Simulation summary

TiV2TaC4 (Pmm2) was studied in GGA-PBEsol, where its volume equals 9.6 A^3/atom.
Within r²SCAN, Ga9NAs8 (P31m) (+0.8% biaxial strain in the (10-10) plane) is found to have a unit-cell edge length c of 9.666 Å, a mass per unit volume of 5.336 g/cm^3, an average nearest-neighbour interatomic distance of 2.312 Å, a min. N–1NN distance of 2.057 Å, a largest N–ligand distance in the first coordination shell of 2.067 Å and an ε_⊥ (normal to the (10-10) plane) of -0.452 %.
SnBa2GeO6 (P21) was studied in MACE-MPA-0 (machine-learned potential), where its bulk modulus B equals 54 GPa.
Within r²SCAN+D3(BJ), Hf3Se4Te2 (C2/m) (-1.5% biaxial strain in the (100) plane) (remark: without LO-TO splitting) is found to have an ω_max(Γ) of 216 cm⁻¹.
Within r²SCAN, In2LiNaTe4 (I-4) is found to have an E_form of -0.76 eV atom⁻¹.
Within PET-MAD-S 1.6 (machine-learned potential), Ga2Al4P3Sb3 (P3m1) is found to have a volume of 24.8 A^3/atom.
TlNa2CsCl4 (P2/m) was studied in DFT-LDA, where its m_e* equals 0.59 m_e.
Within OFR2, AlNi2Mo (P63/mmc) is found to have an E_form of -0.20 eV atom⁻¹.
Within r²SCAN, Al2Ga4Sb5As (C222) is found to have an E_form of 0.08 eV atom⁻¹.
Within HSE, MnCuLaGe2 (I-4m2) is found to have a magnetic moment of 0.85 μB per atom.
Within r²SCAN, Ru7Mo (Fmm2) is found to have a DOS within ~0.2 eV of E_F of 0.743 states/eV per atom.
In5P2Sb3 (I-4m2) was studied in r²SCAN (remark: doubtful: the gap is so narrow that the bands may be crossed or inverted), where its computed bandgap energy equals 0.04 eV.